r2SCAN+rVV10 shifted to the HSE06 gap gives CsKS [Pnma] a direct absorption onset at α = 1 μm⁻¹ of 3.77 eV, a calculated absorption onset energy minus bandgap of 0.19 eV, a direct absorption onset at α = 10 μm⁻¹ of 4.30 eV, a direct absorption coefficient at 589 nm of 0.00 per μm and a limiting efficiency of a 0.5-micrometre-thick solar cell based on the direct absorption spectrum of 0.4 %.
r2SCAN+rVV10 shifted to the HSE06 gap predicts that C2H2F3KO4S [P2_1/c] has a direct absorption onset at α = 1 μm⁻¹ of 8.68 eV, a calculated absorption onset energy minus bandgap of 0.94 eV, a direct absorption onset at α = 10 μm⁻¹ of 9.63 eV, a direct absorption coefficient at 589 nm of 0.00 per μm and a limiting efficiency of a 0.5-micrometre-thick solar cell based on the direct absorption spectrum of 0.0 %.
r2SCAN+U+rVV10 shifted to the HSE06 gap predicts that RbKFe2Br8 [P-1] has a direct absorption onset at α = 1 μm⁻¹ of 3.09 eV, a calculated absorption onset energy minus bandgap of 0.05 eV, a direct absorption onset at α = 10 μm⁻¹ of 3.17 eV, a direct absorption coefficient at 589 nm of 0.00 per μm and a limiting efficiency of a 0.5-micrometre-thick solar cell based on the direct absorption spectrum of 3.6 %.
r2SCAN+rVV10 shifted to the HSE06 gap predicts that C14H11ErN2O11 [P-1] (remark: 4f levels left out) has a direct absorption onset at α = 1 μm⁻¹ of 3.92 eV, a calculated absorption onset energy minus bandgap of 0.09 eV, a direct absorption onset at α = 10 μm⁻¹ of 4.01 eV, a direct absorption coefficient at 589 nm of 0.00 per μm and a limiting efficiency of a 0.5-micrometre-thick solar cell based on the direct absorption spectrum of 0.1 %.
r2SCAN shifted to the HSE06 gap gives Na4Nd3TmS8 [R-3m] (remark: 4f levels left out) a direct absorption onset at α = 1 μm⁻¹ of 3.65 eV, a calculated absorption onset energy minus bandgap of 0.61 eV, a direct absorption onset at α = 10 μm⁻¹ of 3.79 eV, a direct absorption coefficient at 589 nm of 0.00 per μm and a limiting efficiency of a 0.5-micrometre-thick solar cell based on the direct absorption spectrum of 1.0 %.
r2SCAN shifted to the HSE06 gap predicts that K3TbDy2O6 [C2/m] (remark: 4f levels left out) has a direct absorption onset at α = 1 μm⁻¹ of 5.71 eV, a calculated absorption onset energy minus bandgap of 0.21 eV, a direct absorption onset at α = 10 μm⁻¹ of 5.84 eV, a direct absorption coefficient at 589 nm of 0.00 per μm and a limiting efficiency of a 0.5-micrometre-thick solar cell based on the direct absorption spectrum of 0.0 %.
r2SCAN shifted to the HSE06 gap predicts that BaLaInO4 [P2_1/c] has a direct absorption onset at α = 1 μm⁻¹ of 4.66 eV, a calculated absorption onset energy minus bandgap of 0.43 eV, a direct absorption onset at α = 10 μm⁻¹ of 5.27 eV, a direct absorption coefficient at 589 nm of 0.00 per μm and a limiting efficiency of a 0.5-micrometre-thick solar cell based on the direct absorption spectrum of 0.0 %.
r2SCAN+rVV10 shifted to the HSE06 gap gives Na2S·5H2O [Cmcm] a direct absorption onset at α = 1 μm⁻¹ of 4.84 eV, a calculated absorption onset energy minus bandgap of 0.08 eV, a direct absorption onset at α = 10 μm⁻¹ of 5.55 eV, a direct absorption coefficient at 589 nm of 0.00 per μm and a limiting efficiency of a 0.5-micrometre-thick solar cell based on the direct absorption spectrum of 0.0 %.
r2SCAN+rVV10 shifted to the HSE06 gap predicts that Cs2SrBrCl3 [Immm] has a direct absorption onset at α = 1 μm⁻¹ of 6.13 eV, a calculated absorption onset energy minus bandgap of 0.12 eV, a direct absorption onset at α = 10 μm⁻¹ of 7.07 eV, a direct absorption coefficient at 589 nm of 0.00 per μm and a limiting efficiency of a 0.5-micrometre-thick solar cell based on the direct absorption spectrum of 0.0 %.
r2SCAN+rVV10 shifted to the HSE06 gap gives Sr6TeSe2S3 [C2/m] a direct absorption onset at α = 1 μm⁻¹ of 3.41 eV, a calculated absorption onset energy minus bandgap of 0.70 eV, a direct absorption onset at α = 10 μm⁻¹ of 3.70 eV, a direct absorption coefficient at 589 nm of 0.00 per μm and a limiting efficiency of a 0.5-micrometre-thick solar cell based on the direct absorption spectrum of 3.4 %.
r2SCAN shifted to the HSE06 gap predicts that Al2SnO4F2 [Pnma] has a direct absorption onset at α = 1 μm⁻¹ of 5.04 eV, a calculated absorption onset energy minus bandgap of 0.09 eV, a direct absorption onset at α = 10 μm⁻¹ of 5.98 eV, a direct absorption coefficient at 589 nm of 0.00 per μm and a limiting efficiency of a 0.5-micrometre-thick solar cell based on the direct absorption spectrum of 0.0 %.
r2SCAN shifted to the HSE06 gap predicts that CsNa2TaO4 [I-42m] has a direct absorption onset at α = 1 μm⁻¹ of 6.12 eV, a calculated absorption onset energy minus bandgap of 0.80 eV, a direct absorption onset at α = 10 μm⁻¹ of 7.19 eV, a direct absorption coefficient at 589 nm of 0.00 per μm and a limiting efficiency of a 0.5-micrometre-thick solar cell based on the direct absorption spectrum of 0.0 %.